First-principles data

Ge(100) slab with I surface coverage of 9.4 atoms per square nanometre, built from the bare p(2×2) surface with buckled dimers, 1.28 nm² cell
functional: r2SCAN+rVV10
remark: a rebuilt layer, which a real surface needn't reach
mean Bader charge before the modification (surface Ge bonded to 1 I of the added atoms): -0.03 e
mean Bader charge after the modification (surface Ge bonded to 1 I of the added atoms): 0.25 e
mean length of the intact back bonds to Ge before the modification (surface Ge bonded to 1 I of the added atoms): 2.481 Å
mean length of the intact back bonds to Ge after the modification (surface Ge bonded to 1 I of the added atoms): 2.505 Å

HBr/GaAs(110) (0.7 molecules nm⁻² adsorbed on the clean surface), 1.35 nm² cell
functional: r2SCAN+rVV10
mean Bader charge before the modification (surface As bonded to 1 H of the added atoms): -0.63 e
mean Bader charge after the modification (surface As bonded to 1 H of the added atoms): -0.29 e
mean length of the intact back bonds to Ga before the modification (surface As bonded to 1 H of the added atoms): 2.435 Å
mean length of the intact back bonds to Ga after the modification (surface As bonded to 1 H of the added atoms): 2.472 Å

fluorinated bixbyite Y2O3(111), with 3.1 bridging F per nm², after adsorbing 4.1 HF per nm², 1.94 nm² cell
functional: r2SCAN+rVV10
remark: a rebuilt layer, which a real surface needn't reach
mean Bader charge before the modification (surface O bonded to 1 H of the added atoms): -1.46 e
mean Bader charge after the modification (surface O bonded to 1 H of the added atoms): -1.36 e
mean length of the intact back bonds to Y before the modification (surface O bonded to 1 H of the added atoms): 2.223 Å
mean length of the intact back bonds to Y after the modification (surface O bonded to 1 H of the added atoms): 2.453 Å

hydroxylated α-Al2O3(1-102), with 4.1 terminal OH and 4.1 bridging OH per nm², after adsorbing 3.3 HF per nm², 1.22 nm² cell
functional: r2SCAN+rVV10
remark: the starting surface has a lower form
mean Bader charge before the modification (surface O bonded to 1 H of the added atoms): -1.40 e
mean Bader charge after the modification (surface O bonded to 1 H of the added atoms): -1.33 e